Computed values

HSE06-D3(BJ) on r2SCAN+rVV10 geometries run on parallel bilayer of H-MoTe2 midway between AbA BcB and AbA CaC stacking, vertical pressure Pz = 4 GPa, site labels in bottom-up order, uppercase anions (remark: not checked against measurements; sensitive to the layer spacing, which this method didn't relax) finished: ΔE (ΔH under pressure) vs. AbA BcB stacking = 85.14 meV per unit cell
transition-state theory on HSE06-D3(BJ)//r2SCAN+rVV10 run on amorphous WO3 with 4.1 OH per nm² (a model of tungsten's native oxide), reaction C2H5O* → C2H4 + O* + H* at a full inhibitor layer of ethanol (bound by EtOH + OH* → C2H5O* + H2O; 3.4 per nm²), 1.46 nm² cell (remark: r2SCAN+rVV10 missed its lab check on layers' densities and losses; a lower path may exist; may be too low, as electrons probably enter the slab's coarsely sampled conduction band; one patch of a glass that a learned potential made; the loss may only thin the layer; with estimated vibrations) finished: log10 of the site-normalized net reaction rate in s⁻¹ at 150 °C, with competing channels neglected = -7.7, log10 of the site-normalized net reaction rate in s⁻¹ at 250 °C, with competing channels neglected = -3.7, log10 of the site-normalized net reaction rate in s⁻¹ at 350 °C, with competing channels neglected = -1.0, log10 of the site-normalized net reaction rate in s⁻¹ at 450 °C, with competing channels neglected = 1.0
ωB97X-D3(BJ) run on transition state of the gas-phase reaction MoH2Cp2 + Si(OH)2(OSiH3)2 → MoH(OSi(OH)(OSiH3)2)Cp2 + H2, singlet path; second reactant: a molecular model of a geminal silanol; surface modeled: silica finished: H–H distance of the bond being formed = 0.79 angstrom, Mayer bond index of the incipient H–H bond = 0.78
PBE0-D3(BJ) run on gas-phase reaction Al(N(CH3)2)2(iPr-amd) → Al(CH3CH(CH3)NC(CH2)NCH(CH3)CH3)(N(CH3)2) + HN(CH3)2, iPr-amd: N,N'-diisopropylacetamidinate (remark: not checked against measurements) finished: molar reaction enthalpy at 298 K = 229.6 kJ mol⁻¹, ΔS_rxn (298 K, 1 bar) = 159 J/(mol K)
r2SCAN with half a core hole run on non-crystalline In–Ga–Zn oxide with [In]:[Ga]:[Zn] = 1:1:4, O atom (neighbours Ga at 1.84 Å (which has 3 O), Zn at 1.96 Å (4 O), In at 2.07 Å (6 O); 3.0 Å from the defect) at an O vacancy (charge 0; the missing O was bonded to 1 Ga and 2 Zn; nearest metals Zn at 1.5 Å, Ga at 1.6 Å, Zn at 1.8 Å, Zn at 3.4 Å and In at 3.6 Å), broadened by 1 eV, energy scale aligned to the experimental peak of ZnO (remark: such values missed their lab check; a learned potential made the glass) finished: O K-edge onset energy (σ = 0.25 Mb) = 531.05 eV, centroid energy of the O K-edge absorption spectrum between 528 and 548 eV = 538.93 eV, photon energy of the 1st of 2 absorption maxima at the oxygen K edge = 534.5 eV, photon energy of O K-edge absorption peak 2 of 2 = 537.1 eV
HSE06 run on beta-gallia (space group C2/m), Mg–C complex (Mg_Ga–C_O), global-minimum configuration found for each charge state (remark: the pair may not be bound; the supercell may bias an open shell's anisotropy; its two charges lie on unlike sites or axes; not checked against measurements) finished: thermodynamic transition level ε(-1/-2) relative to the valence band maximum at a hydrostatic volumetric strain of -1.5% = 3.893 eV, thermodynamic transition level ε(-1/-2) relative to the valence band maximum at a hydrostatic volumetric strain of +1.5% = 3.731 eV, (-1/-2) charge transition level above the VBM at +2% biaxial strain in the (001) plane = 3.860 eV, ε(-1/-2) − E_VBM under [100] uniaxial stress at -1% strain = 3.743 eV, ε(-1/-2) − E_VBM under [100] uniaxial stress at +1% strain = 3.877 eV
RPBE + transition-state theory with r2SCAN vibrations run on hafnium disilicide (space group Cmcm), substitutional Hf on the Si sublattice paired with a single Si vacancy (remark: the same calculation in r2SCAN missed its lab check on diffusion in compounds) finished: log10(D_defect,c / cm² s⁻¹) at 300 °C = -11.5
ωB97M(2) with measured sublimation enthalpies run on reaction Ir(cod)Cp(g) + 13 HCOOH(g) → Ir(s) + 26 CO(g) + 43/2 H2(g), cod: 1,5-cyclooctadiene (remark: the same calculation in ωB97M-V missed its lab check) finished: ΔH(298 K) of reaction = 20.17 eV